First-principles data

Formula; Symmetry; Case; Method; Result
InTiS2; P6_3/mmc, no. 194; start: r²SCAN; G0W0 from r2SCAN; "lifetime of electrons at 2 eV by G0W0 2.2 fs; inelastic mean free path of electrons at 2 eV by G0W0 0.7 nm; lifetime of holes at 2 eV by G0W0 10.7 fs; inelastic mean free path of holes at 2 eV by G0W0 5.5 nm; inelastic mean free path of electrons at 5 eV by G0W0 0.9 nm"
ordered AuCd0.75Zn0.25; Im-3m, no. 229; start: r²SCAN; G0W0 from r2SCAN; "lifetime of electrons at 2 eV by G0W0 18.8 fs; inelastic mean free path of electrons at 2 eV by G0W0 21.8 nm; lifetime of holes at 2 eV by G0W0 15.3 fs; inelastic mean free path of holes at 2 eV by G0W0 17.9 nm; inelastic mean free path of electrons at 5 eV by G0W0 5.6 nm"
Sn2AsTe; R-3m; -; G0W0 from r2SCAN; "lifetime of electrons at 2 eV by G0W0 15.6 fs; inelastic mean free path of electrons at 2 eV by G0W0 17.9 nm; inelastic mean free path of electrons at 5 eV by G0W0 2.5 nm; lifetime of holes at 2 eV by G0W0 7.8 fs; inelastic mean free path of holes at 2 eV by G0W0 7.2 nm"
HfTaC2; R-3m, no. 166; -; G0W0 from r2SCAN; "lifetime of electrons at 2 eV by G0W0 10.5 fs; inelastic mean free path of electrons at 2 eV by G0W0 8.2 nm; inelastic mean free path of electrons at 5 eV by G0W0 1.8 nm; lifetime of holes at 2 eV by G0W0 17.7 fs; inelastic mean free path of holes at 2 eV by G0W0 13.2 nm"
TiWC2; P6_3/mmc, no. 194; -; G0W0 from r2SCAN; "lifetime of electrons at 2 eV by G0W0 10.7 fs; inelastic mean free path of electrons at 2 eV by G0W0 3.6 nm; inelastic mean free path of electrons at 5 eV by G0W0 0.9 nm; lifetime of holes at 2 eV by G0W0 14.1 fs; inelastic mean free path of holes at 2 eV by G0W0 8.3 nm"
SnBi3As6; R3m, no. 160; start: r²SCAN; G0W0 from r2SCAN; "lifetime of electrons at 2 eV by G0W0 16.0 fs; inelastic mean free path of electrons at 2 eV by G0W0 9.7 nm; lifetime of holes at 2 eV by G0W0 8.6 fs; inelastic mean free path of holes at 2 eV by G0W0 5.6 nm; inelastic mean free path of electrons at 5 eV by G0W0 1.6 nm"
Ta4WRu; Cmmm, no. 65; start: r²SCAN; G0W0 from r2SCAN; "lifetime of electrons at 2 eV by G0W0 13.2 fs; inelastic mean free path of electrons at 2 eV by G0W0 5.6 nm; lifetime of holes at 2 eV by G0W0 7.9 fs; inelastic mean free path of holes at 2 eV by G0W0 2.4 nm; inelastic mean free path of electrons at 5 eV by G0W0 0.9 nm"
Cu3Sn; P6_3/mmc, no. 194; -; G0W0 from r2SCAN; "lifetime of electrons at 2 eV by G0W0 16.0 fs; inelastic mean free path of electrons at 2 eV by G0W0 15.0 nm; inelastic mean free path of electrons at 5 eV by G0W0 4.0 nm; lifetime of holes at 2 eV by G0W0 21.4 fs; inelastic mean free path of holes at 2 eV by G0W0 6.0 nm"
Bi3Se4; R-3m, no. 166; -; G0W0 from r2SCAN; "lifetime of electrons at 2 eV by G0W0 4.1 fs; inelastic mean free path of electrons at 2 eV by G0W0 2.5 nm; inelastic mean free path of electrons at 5 eV by G0W0 2.0 nm; lifetime of holes at 2 eV by G0W0 17.9 fs; inelastic mean free path of holes at 2 eV by G0W0 5.8 nm"
W3Al; Fm-3m, no. 225; -; G0W0 from r2SCAN; "lifetime of electrons at 2 eV by G0W0 10.1 fs; inelastic mean free path of electrons at 2 eV by G0W0 5.2 nm; inelastic mean free path of electrons at 5 eV by G0W0 1.2 nm; lifetime of holes at 2 eV by G0W0 5.4 fs; inelastic mean free path of holes at 2 eV by G0W0 2.0 nm"
Nb2WRe; Fm-3m, no. 225; -; G0W0 from r2SCAN; "lifetime of electrons at 2 eV by G0W0 18.2 fs; inelastic mean free path of electrons at 2 eV by G0W0 10.3 nm; inelastic mean free path of electrons at 5 eV by G0W0 1.5 nm; lifetime of holes at 2 eV by G0W0 9.6 fs; inelastic mean free path of holes at 2 eV by G0W0 4.1 nm"
Zr2AlN MAX phase; -; -; G0W0 from r2SCAN; "lifetime of electrons at 2 eV by G0W0 7.6 fs; inelastic mean free path of electrons at 2 eV by G0W0 3.1 nm; inelastic mean free path of electrons at 5 eV by G0W0 0.6 nm; lifetime of holes at 2 eV by G0W0 5.5 fs; inelastic mean free path of holes at 2 eV by G0W0 1.8 nm"
SrZn4Ge; P-6m2; -; G0W0 from r2SCAN; "lifetime of electrons at 2 eV by G0W0 9.0 fs; inelastic mean free path of electrons at 2 eV by G0W0 7.6 nm; inelastic mean free path of electrons at 5 eV by G0W0 1.7 nm; lifetime of holes at 2 eV by G0W0 6.5 fs; inelastic mean free path of holes at 2 eV by G0W0 5.3 nm"
Po3Te2; R-3m, no. 166; start: r²SCAN; G0W0 from r2SCAN; "lifetime of electrons at 2 eV by G0W0 4.6 fs; inelastic mean free path of electrons at 2 eV by G0W0 5.0 nm; lifetime of holes at 2 eV by G0W0 6.2 fs; inelastic mean free path of holes at 2 eV by G0W0 8.5 nm; inelastic mean free path of electrons at 5 eV by G0W0 6.0 nm"
Hf2WOs; Fm-3m, no. 225; -; G0W0 from r2SCAN; "lifetime of electrons at 2 eV by G0W0 13.1 fs; inelastic mean free path of electrons at 2 eV by G0W0 6.1 nm; inelastic mean free path of electrons at 5 eV by G0W0 1.2 nm; lifetime of holes at 2 eV by G0W0 4.3 fs; inelastic mean free path of holes at 2 eV by G0W0 1.1 nm"
ZrV; Pm-3m, no. 221; -; G0W0 from r2SCAN; "lifetime of electrons at 2 eV by G0W0 6.0 fs; inelastic mean free path of electrons at 2 eV by G0W0 1.3 nm; inelastic mean free path of electrons at 5 eV by G0W0 0.4 nm; lifetime of holes at 2 eV by G0W0 6.7 fs; inelastic mean free path of holes at 2 eV by G0W0 1.4 nm"